First-principles data

At the HSE06 level, silicon substituting for selenium in cubic zinc(II) selenide shows a distance from the Si atom to its nearest neighbour, Zn (charge -1) of 2.31 Å, a displacement of the Si atom from the lattice site (charge -1) of 0.09 Å, a distance from the Si atom to its nearest neighbour, Zn (charge -2) of 2.29 Å and a displacement of the Si atom from the lattice site (charge -2) of 0.04 Å.